formula & system & functional & remark & Si 2p core-level shift relative to the mean binding energy inside defect-free 4H-SiC [eV] \\
\hline
SiO2 on the (0001) and (000-1) surfaces of 4H-SiC & Si atom (bonded to 3 O at 1.62 to 1.64 Å and 1 C at 1.87 Å; 3.2 Å from the defect's centre; 1.2 Å into the amorphous SiO2 from the interface at the C face (000-1) of 4H-SiC) at interstitial H (charge 0; spin moment 1 μB; 0.3 Å into the amorphous SiO2 from the interface at the C face (000-1) of 4H-SiC) in a stack & PBEsol ΔSCF on HSE06 geometries & atoms' shifts narrowly missed their lab check; one small model of the interface; the mean of any spin-split line; the frozen core made Si's shifts 12% too large in test molecules; includes this model's interface dipole & 1.75 \\